Computed values

With r²SCAN with HSE06's shift, we obtain for Ge0.06As0.39Te0.55 glass (remark: a learned potential made the glass; this method failed a lab check: Tauc gap, between like materials) a theoretical Tauc bandgap Eg of 0.683 eV.
With r²SCAN with HSE06's shift, we obtain for amorphous Si59Mg33B8 oxide (remark: a learned potential made the glass) a theoretical Tauc bandgap Eg of 6.333 eV and a refractive index at a wavelength of 633 nm of 1.544.
Calculations on amorphous Al73Y17Sc10 oxynitride with 36% N with r²SCAN with HSE06's shift (remark: a learned potential made the glass) yield a theoretical Tauc bandgap Eg of 4.310 eV and a refractive index at a wavelength of 633 nm of 1.971.
With r²SCAN with HSE06's shift, we obtain for amorphous Sb50S50 (remark: a learned potential made the glass; this method failed a lab check: Tauc gap, between like materials) a theoretical Tauc bandgap Eg of 1.135 eV.
With r²SCAN with HSE06's shift, we obtain for Zr0.36Al0.34Hf0.3O1.83 glass (remark: a learned potential made the glass) a theoretical Tauc bandgap Eg of 5.374 eV and a refractive index at a wavelength of 633 nm of 2.021.
With r²SCAN with HSE06's shift, we obtain for Ge0.39Sb0.1Te0.51 glass (remark: a learned potential made the glass; this method failed a lab check: Tauc gap, between like materials) a theoretical Tauc bandgap Eg of 0.413 eV.
With r²SCAN with HSE06's shift, we obtain for Ta0.9Sc0.1O2.4 glass (remark: a learned potential made the glass) a theoretical Tauc bandgap Eg of 4.643 eV and a refractive index at a wavelength of 633 nm of 2.115.
With r²SCAN with HSE06's shift, we obtain for Bi0.25Ga0.15Al0.11Te0.49O1.745 glass (remark: a learned potential made the glass) a theoretical Tauc bandgap Eg of 3.696 eV and a refractive index at a wavelength of 633 nm of 2.113.
With r²SCAN with HSE06's shift, we obtain for Hf0.53Al0.47O1.765 glass (remark: a learned potential made the glass) a theoretical Tauc bandgap Eg of 5.821 eV and a refractive index at a wavelength of 633 nm of 1.919.
Calculations on Ge0.18Si0.25Sb0.08Se0.49 glass with r²SCAN with HSE06's shift (remark: a learned potential made the glass; this method failed a lab check: Tauc gap, between like materials) yield a theoretical Tauc bandgap Eg of 1.304 eV.
With r²SCAN with HSE06's shift, we obtain for Ta0.72Hf0.22Zr0.06O2.36 glass (remark: a learned potential made the glass) a theoretical Tauc bandgap Eg of 4.784 eV and a refractive index at a wavelength of 633 nm of 2.084.
With r²SCAN with HSE06's shift, we obtain for Sn0.57Zn0.26Ge0.17O1.74 glass (remark: a learned potential made the glass) a theoretical Tauc bandgap Eg of 2.416 eV and a refractive index at a wavelength of 633 nm of 2.018.
Calculations on Hf0.56Nb0.22La0.16Y0.06O2 glass with r²SCAN with HSE06's shift (remark: a learned potential made the glass) yield a theoretical Tauc bandgap Eg of 4.655 eV and a refractive index at a wavelength of 633 nm of 2.081.